Computed values

- transition state of the gas-phase silylation SiH(N(CH3)2)3 + SiH4 → CH3N(CH3)SiH(SiH3)N(CH3)CH3 + HN(CH3)2, S = 0 pathway: ωB97X-D3(BJ) incipient H–N bond distance 1.06 Å, Mayer bond order of the forming H-N bond 0.77
- reactant complex of the gas-phase reaction HN(CH3)2 + Si(NH2)(OSiH3)3 → NH3 + Si(OSiH3)3(N(CH3)2), singlet; second reactant: a molecular model of an amino group on oxide; surface modeled: silicon oxynitride: ωB97X-D3(BJ) H–N separation for the bond that undergoes scission in the reaction 1.01 Å, Mayer bond order for the hydrogen–nitrogen bond that undergoes cleavage in the reaction 0.95, Si–N separation for the bond that undergoes scission in the reaction 1.71 Å, Mayer bond order for the silicon–nitrogen bond that undergoes cleavage in the reaction 1.29, hydrogen–nitrogen distance for the bond that the reaction forms 2.42 Å, Mayer bond order of the H–N bond formed in the reaction 0.00
- transition state of the gas-phase reaction Si(CH3)3(N(CH3)2) + SiH(OSiH3)3 → Si(CH3)3(Si(OSiH3)3) + HN(CH3)2, singlet path; second reactant: a molecular model of a hydride; surface modeled: silica: ωB97X-D3(BJ) incipient H–N bond distance 1.04 Å, Mayer bond order of the forming H-N bond 0.82
- the reactant complex of the gas-phase protolysis SiH3N(CH3)2 + HCOOH → SiH3OCHO + HN(CH3)2, singlet: ωB97X-D3(BJ) hydrogen–nitrogen distance for the bond that the reaction forms 1.73 Å, Mayer bond order of the H–N bond formed in the reaction 0.12
- the product complex of the gas-phase silylation Ti(N(CH3)2)4 + SiH4 → Ti(N(CH3)2)3(SiH3) + HN(CH3)2, singlet: ωB97X-D3(BJ) hydrogen–nitrogen distance for the bond that the reaction forms 1.02 Å, Mayer bond order of the H–N bond formed in the reaction 0.94
- RuOF4 + NH3 → Ru(NH2)(OH)F4 addition transition state in the gas phase, via the spin-triplet route: ωB97X-D3(BJ) (remark: spin-contaminated) length of the H-N bond being cleaved 1.37 Å, MBO of the breaking H–N bond 0.39, incipient Ru–N bond distance 2.08 Å, Mayer bond order of the forming Ru-N bond 0.67, incipient H–O bond distance 1.12 Å, Mayer bond order of the forming H-O bond 0.58
- intermediate in the formation of SiH3I and HN(CH3)2 from SiH3N(CH3)2 and HI by vapor-phase protonolysis, spin singlet, having only the reactant's Si-N and the product's H-N among the reacting bonds: ωB97X-D3(BJ) hydrogen–nitrogen distance for the bond that the reaction forms 1.06 Å, Mayer bond order of the H–N bond formed in the reaction 0.79
- the reactant complex of the gas-phase reaction Hf(N(CH3)2)3Cp + cyclo[NHSiH2NHSiH2] → Hf(cyclo[NSiH2NHSiH2])(N(CH3)2)2Cp + HN(CH3)2, singlet; second reactant: a molecular model of a silazane ring of two Si; surface modeled: silicon nitride: ωB97X-D3(BJ) hydrogen–nitrogen distance for the bond that the reaction forms 2.60 Å, Mayer bond order of the H–N bond formed in the reaction 0.00
- the reactant complex of the gas-phase reaction HN(CH3)2 + Si(OH)(OSiH3)3 → H2O + Si(OSiH3)3(N(CH3)2), singlet; second reactant: a molecular model of a lone silanol; surface modeled: silica: ωB97X-D3(BJ) H–N separation for the bond that undergoes scission in the reaction 1.01 Å, Mayer bond order for the hydrogen–nitrogen bond that undergoes cleavage in the reaction 0.96, Si–O separation for the bond that undergoes scission in the reaction 1.63 Å, Mayer bond order for the silicon–oxygen bond that undergoes cleavage in the reaction 1.33, hydrogen–oxygen distance for the bond that the reaction forms 2.45 Å, Mayer bond order of the H–O bond formed in the reaction 0.00
- MoO2Cl2 + NH3 → Mo(NH2O)(OH)Cl2 addition transition state in the gas phase, 2-step reaction in the singlet state, step 1: ωB97X-D3(BJ) (remark: spin-contaminated) H–N separation for the bond that undergoes scission in the reaction 1.03 Å, Mayer bond order for the hydrogen–nitrogen bond that undergoes cleavage in the reaction 0.91, hydrogen–oxygen distance for the bond that the reaction forms 2.12 Å, Mayer bond order of the H–O bond formed in the reaction 0.00, nitrogen–oxygen distance for the bond that the reaction forms 3.86 Å, Mayer bond order of the N–O bond formed in the reaction 0.00
- gas-phase reaction RuO4 + Si(NH2)4 → RuO3(NHSi(NH2)3)(OH), second reactant: a molecular model of an amino group; surface modeled: silicon nitride: ωB97X-D3(BJ) (remark: a species has a lower, rearranged form) H–N distance in the product (broken bond) 3.07 Å, MBO(H···N) for the cleaved bond in the product 0.00, distance between the newly bonded Ru and N atoms in the product 1.89 Å, Mayer bond order (MBO) of the newly formed Ru–N bond in the product 1.07, distance between the newly bonded H and O atoms in the product 0.97 Å, Mayer bond order (MBO) of the newly formed H–O bond in the product 0.95
- transition state of the gas-phase reaction MoO2Br2 + Si(NH2)4 → MoO(NHSi(NH2)3)(OH)Br2, singlet path; second reactant: a molecular model of an amino group; surface modeled: silicon nitride: ωB97X-V (remark: another of the model's groups binds in the highest saddle, which may lie too low) length of the H-N bond being cleaved 1.46 Å, MBO of the breaking H–N bond 0.24, incipient Mo–N bond distance 2.19 Å, Mayer bond order of the forming Mo-N bond 0.68, incipient H–O bond distance 1.10 Å, Mayer bond order of the forming H-O bond 0.64